Calculations on Zr2AgZn (space group No. 99) with r2SCAN yield a density of states at the Fermi energy of 0.49 per eV per atom.

With r2SCAN, we obtain for FeRh5Pt6 (space group Immm) a density of states at the Fermi energy of 1.19 per eV per atom.

Calculations on Mn3Zr3S8 (space group No. 166) with r2SCAN yield a density of states at the Fermi energy of 0.29 per eV per atom.

Calculations on Ti3Ta2Nb2 (space group C2/m) with r2SCAN yield a density of states at the Fermi energy of 1.24 per eV per atom.

With r2SCAN, we obtain for CaZn4 (space group No. 139) a density of states at the Fermi energy of 0.46 per eV per atom.

Calculations on Ba3Mg2P4 (space group No. 12) with r2SCAN+rVV10 yield a density of states at the Fermi energy of 0.017 per eV per atom.

Calculations on SrAu2In (space group No. 166) with r2SCAN yield a density of states at the Fermi energy of 0.42 per eV per atom.

With r2SCAN, we obtain for Ag8In (space group No. 139) a density of states at the Fermi energy of 0.26 per eV per atom.